Calculated properties

PW6B95-D3(BJ)//ωB97X-D3(BJ) run on gas-phase silylation Pt(MeCp)(CH3)3 + SiH2Cl2 → Pt(SiHCl2)(MeCp)(CH3)2 + CH4 (remark: not checked against measurements; DFT didn't confirm the whole path; part of the path wasn't followed, so the barrier may be higher) finished: singlet TS enthalpy at 298 K with respect to the isolated reactants (step 2 of 2) = 105.4 kJ/mol
rev-vdW-DF2 run on Co(0001) with adsorbed CCHCHCHC finished: d_min(C–Co), adsorbate C to surface Co = 1.85 Å, length of the longest C-C bond within the adsorbed species = 1.41 Å, C–H bond length in the adsorbate = 1.09 Å
r²SCAN+rVV10 + SOC run on an adatom of Sc on free-standing monolayer 2H-WS2 (remark: such values missed their lab check) finished: (0/1-) acceptor level above the valence band = 2.05 eV, (0/1-) acceptor level below the conduction band = -0.34 eV, ε(0/-1) vs. vacuum = -3.68 eV
HISS run on Sn replacing Ga, plus added H, near the interface of an amorphous SiO2 layer on amorphous InGaZnO4, 2.6 Å from interface 1 on the amorphous InGaZnO4 side (remark: one site in one model; not checked against measurements) finished: reaction energy of passivation with H2 as the atomic reservoir, EF at midgap of amorphous InGaZnO4 (negative if exothermic) = -1.66 eV
r²SCAN+rVV10//rev-vdW-DF2 run on RhCl(CO)2* + O* → RhCl(CO)* + CO2* on Rh(111) (6.0 O/nm² precoverage), cell cross-section 1.01 nm^2 (remark: the same calculation in rev-vdW-DF2 missed its lab check on clean surfaces' barriers; the layer rearranges into a higher form than its reference, and a lower one may exist; the barrier may be too low, as DFT didn't follow the whole path; the clean surface's value is doubtful; the slab's lower magnetic state isn't used) finished: difference in gas-referenced transition-state energy between the covered and clean surfaces (covered − clean) = 1.23 eV
PBEsol ΔSCF on r²SCAN+rVV10 geometries run on p(2×2) asymmetric-dimer reconstruction of clean Si(100), surface Si atom (bonded to 3 Si, and to Cl of the adsorbate; 0.5 Å below the adsorbate-free surface's top heavy atom) beside intact adsorbed SiMe3Cl, adsorption density 0.85 nm⁻² (remark: its lab check passed, but had no case like this; at best metastable, as a reacted form is lower) finished: Si 2p3/2 core-level binding energy (CLBE, from the surface's pre-adsorption vacuum level, aligned to one measured peak) = 105.08 eV, Si 2p3/2 CLS relative to the substrate component = 0.74 eV
RPBE//PBE0-D3(BJ) run on gas-phase reaction AlH2(EtCp) → AlH2(CH3) + cyclo[C(CH2)CHCHCHCH] (remark: not checked against measurements) finished: enthalpy change for the reaction at 298 K = 109.0 kJ/mol
CCSD(T)//ωB97X-D3(BJ) run on gas-phase ion-pair dissociation e⁻ + SnF2(OH)2 → SnF(OH)2⁺ + F⁻ + e⁻ (remark: not checked against measurements) finished: thermochemical threshold at 0 K = 10.15 eV